Simulation summary

We ran r2SCAN meta-GGA on Zn2Pt2NiTi2Mg [P-4m2, #115] and found that its density of states at the Fermi level is 0.28 per eV per atom.

When Ga6ZnAg3 [P-3m1, #164] is calculated with r2SCAN meta-GGA, the density of states at the Fermi level is 0.28 per eV per atom.

We ran r2SCAN meta-GGA on BiPt3Ba6 [P21/m, #11] and found that its density of states at the Fermi level is 0.49 per eV per atom.

When Pt2V3Ti3 [R32, #155] is calculated with r2SCAN meta-GGA, the density of states at the Fermi level is 0.68 per eV per atom.